DFT results

rev-vdW-DF2 predicts that a sheet of WMoS2Se2 [Pmc21] (1 layer) has an E_vac − E_VBM of 5.67 eV.